| Compound | Symmetry | Functional | Formation energy from the elements [eV per atom] | measured |
|---|---|---|---|---|
| intermetallic Mn2NiPd5 | Cmmm | r2SCAN meta-GGA | -0.32 | - |
| Sc6Al2N (scandium aluminum nitride) | Fm-3m | r2SCAN meta-GGA | -0.75 | - |
| nevskite (bismuth monoselenide) | P-3m1 | r2SCAN+D4 | -0.36 | formation enthalpy -44 kJ/mol (298.15 K, solution calorimetry) |
| Si15C17 | Pm | r2SCAN meta-GGA | -0.18 | - |
| intermetallic Ti2MnCo3 | R-3m | r2SCAN meta-GGA | -0.25 | - |
| SrCu2Te2 (strontium copper telluride) | Pnma | r2SCAN+rVV10 | -0.80 | - |
| SnAlGaInAu2 | P-4m2 | r2SCAN meta-GGA | -0.25 | - |
| La3Ge5 (lanthanum germanide) | P-62m | r2SCAN meta-GGA | -0.83 | - |
| B2AsP | Pmc21 | r2SCAN meta-GGA | -0.27 | - |
| AgBaPO4 | Pnma | r2SCAN meta-GGA | -2.37 | - |
| Ti4HfC4As | P-6m2 | r2SCAN meta-GGA | -0.97 | - |
| intermetallic Ti2Mo5Bi2 | I4/mmm | rev-vdW-DF2 | -0.07 | - |
| MgZrHgB3 (magnesium zirconium mercury boride) | P-3m1 | r2SCAN meta-GGA | -0.58 | - |
| ZnCdAsI | Pna21 | r2SCAN+rVV10 | -0.37 | - |
| sodium fluoride | P63/mmc | r2SCAN+rVV10 | -2.96 | NaF (Fm-3m): formation enthalpy -574 kJ/mol (298 K) |
| BaNi5Ga3 | Cmmm | r2SCAN meta-GGA | -0.29 | - |
| Al2ZnMgGeTe3 | Pmc21 | HSE06 hybrid DFT | -0.54 | - |
| ordered Ga0.5Al0.5P | P-4m2 | HSE06 hybrid DFT | -0.63 | - |
| TiTaGe4 | F222 | r2SCAN meta-GGA | -0.28 | - |
| ZnCu2GeTe4 | I-4 | r2SCAN+rVV10 | -0.21 | - |
| K4Mg2SiAs4 | I-42m | r2SCAN+rVV10 | -0.68 | - |
| AuZnAgSiS4 | I-4 | r2SCAN+rVV10 | -0.51 | - |
| Y10Al3Th4N12 (yttrium aluminum thorium nitride) | P-3m1 | r2SCAN meta-GGA | -1.59 | - |
| CaLu2ZrTe6 | C2/m | r2SCAN+rVV10 | -1.45 | - |